Calculated properties

r²SCAN+rVV10 predicts that amorphous Si0.59Ba0.28Mg0.13Ox (remark: a learned potential made the glass) has a mean Born charge (Ba) of 2.61 e, a mean Born charge (Mg) of 1.99 e, a mean Born charge (O) of -1.76 e and a mean Born charge (Si) of 3.08 e.

r²SCAN+rVV10 predicts that amorphous SiLaOx (Si:La = 77:23) (remark: a learned potential made the glass) has a mean Born charge (La) of 3.86 e, a mean Born charge (O) of -1.80 e and a mean Born charge (Si) of 3.26 e.

r²SCAN+rVV10 predicts that amorphous ZrLaOx (Zr:La = 92:8) (remark: a learned potential made the glass) has a mean Born charge (La) of 4.36 e, a mean Born charge (O) of -2.59 e and a mean Born charge (Zr) of 5.14 e.

r²SCAN+rVV10 predicts that amorphous Zr0.59Y0.35Ti0.06Ox (remark: a learned potential made the glass) has a mean Born charge (O) of -2.53 e, a mean Born charge (Ti) of 4.60 e, a mean Born charge (Y) of 3.93 e and a mean Born charge (Zr) of 5.03 e.

r²SCAN+rVV10 gives amorphous In64Zn22Sn14 oxide (remark: a learned potential made the glass) a mean Born charge (In) of 3.26 e, a mean Born charge (O) of -2.14 e, a mean Born charge (Sn) of 3.98 e and a mean Born charge (Zn) of 2.17 e.

r²SCAN+rVV10 predicts that amorphous Zn60In24W16 oxide (remark: a learned potential made the glass) has a mean Born charge (In) of 3.35 e, a mean Born charge (O) of -2.15 e, a mean Born charge (W) of 5.95 e and a mean Born charge (Zn) of 2.21 e.

r²SCAN+rVV10 gives amorphous Ta0.44Al0.36Hf0.13Si0.07Ox (remark: a learned potential made the glass) a mean Born charge (Al) of 3.09 e, a mean Born charge (Hf) of 4.97 e, a mean Born charge (O) of -2.15 e, a mean Born charge (Si) of 3.50 e and a mean Born charge (Ta) of 5.44 e.

r²SCAN+rVV10 predicts that amorphous hafnium-oxygen (33.3 at.% Hf and 66.7 at.% O) (remark: a learned potential made the glass) has a mean Born charge (Hf) of 5.01 e and a mean Born charge (O) of -2.51 e.

r²SCAN+rVV10 gives amorphous HfLaTaOx (Hf:La:Ta = 90:5:5) (remark: a learned potential made the glass) a mean Born charge (Hf) of 4.98 e, a mean Born charge (La) of 4.40 e, a mean Born charge (O) of -2.50 e and a mean Born charge (Ta) of 5.84 e.

r²SCAN+rVV10 predicts that amorphous Nb55Hf45 oxide (remark: a learned potential made the glass) has a mean Born charge (Hf) of 5.20 e, a mean Born charge (Nb) of 5.86 e and a mean Born charge (O) of -2.45 e.

r²SCAN+rVV10 gives amorphous Ge–As–Sb–Se (6 at.% Ge, 6 at.% As, 13 at.% Sb and 75 at.% Se) (remark: a learned potential made the glass) a mean Born charge (As) of 1.72 e, a mean Born charge (Ge) of 2.55 e, a mean Born charge (Sb) of 2.83 e and a mean Born charge (Se) of -0.82 e.

r²SCAN+rVV10 gives amorphous hafnium titanium oxide (Ti/(Hf+Ti) = 0.49) (remark: a learned potential made the glass) a mean Born charge (Hf) of 5.24 e, a mean Born charge (O) of -2.57 e and a mean Born charge (Ti) of 5.05 e.

r²SCAN+rVV10 gives amorphous Si77Mg23 oxynitride with 68% N (remark: a learned potential made the glass) a mean Born charge (Mg) of 2.11 e, a mean Born charge (N) of -2.32 e, a mean Born charge (O) of -1.99 e and a mean Born charge (Si) of 3.18 e.

r²SCAN+rVV10 predicts that amorphous Si-Ca-O-N (cation ratio Si:Ca = 79:21, N/(N+O) = 0.36) (remark: a learned potential made the glass) has a mean Born charge (Ca) of 2.42 e, a mean Born charge (N) of -2.17 e, a mean Born charge (O) of -1.84 e and a mean Born charge (Si) of 3.14 e.

r²SCAN+rVV10 gives amorphous Al49B39Si12 oxynitride with 35% N (remark: a learned potential made the glass) a mean Born charge (Al) of 2.82 e, a mean Born charge (B) of 2.07 e, a mean Born charge (N) of -2.10 e, a mean Born charge (O) of -1.85 e and a mean Born charge (Si) of 3.17 e.

r²SCAN+rVV10 gives amorphous In0.43Ga0.37Al0.13Zn0.07Ox (remark: a learned potential made the glass) a mean Born charge (Al) of 2.81 e, a mean Born charge (Ga) of 2.94 e, a mean Born charge (In) of 3.23 e, a mean Born charge (O) of -2.04 e and a mean Born charge (Zn) of 2.10 e.

r²SCAN+rVV10 predicts that amorphous Al0.57Si0.23Mg0.2Ox (remark: a learned potential made the glass) has a mean Born charge (Al) of 2.72 e, a mean Born charge (Mg) of 2.05 e, a mean Born charge (O) of -1.76 e and a mean Born charge (Si) of 3.09 e.

r²SCAN+rVV10 gives amorphous Si0.42Al0.31B0.16Mg0.11Ox (remark: a learned potential made the glass) a mean Born charge (Al) of 2.75 e, a mean Born charge (B) of 2.16 e, a mean Born charge (Mg) of 2.07 e, a mean Born charge (O) of -1.66 e and a mean Born charge (Si) of 3.17 e.

r²SCAN+rVV10 predicts that amorphous zirconium titanium hafnium oxide (Ti/(Zr+Ti+Hf) = 0.21, Hf/(Zr+Ti+Hf) = 0.12) (remark: a learned potential made the glass) has a mean Born charge (Hf) of 5.17 e, a mean Born charge (O) of -2.58 e, a mean Born charge (Ti) of 4.79 e and a mean Born charge (Zr) of 5.28 e.

r²SCAN+rVV10 predicts that amorphous Nb2O5/Li2O-doped TeO2 (15 mol% Nb2O5 and 5 mol% Li2O) (remark: a learned potential made the glass) has a mean Born charge (Li) of 1.18 e, a mean Born charge (Nb) of 5.99 e, a mean Born charge (O) of -2.24 e and a mean Born charge (Te) of 4.33 e.

r²SCAN+rVV10 predicts that amorphous La0.36Ge0.09Te0.55Ox (remark: a learned potential made the glass) has a mean Born charge (Ge) of 3.46 e, a mean Born charge (La) of 4.30 e, a mean Born charge (O) of -2.12 e and a mean Born charge (Te) of 3.65 e.

r²SCAN+rVV10 gives amorphous Ta0.42Hf0.39Al0.19Ox (remark: a learned potential made the glass) a mean Born charge (Al) of 3.17 e, a mean Born charge (Hf) of 5.03 e, a mean Born charge (O) of -2.36 e and a mean Born charge (Ta) of 5.76 e.

r²SCAN+rVV10 gives amorphous In-Ga-O (cation ratio In:Ga = 65:35) (remark: a learned potential made the glass) a mean Born charge (Ga) of 2.95 e, a mean Born charge (In) of 3.26 e and a mean Born charge (O) of -2.10 e.

r²SCAN+rVV10 gives amorphous Ge–Te–S (8 at.% Ge, 9 at.% Te and 83 at.% S) (remark: a learned potential made the glass) a mean Born charge (Ge) of 2.55 e, a mean Born charge (S) of -0.36 e and a mean Born charge (Te) of 1.06 e.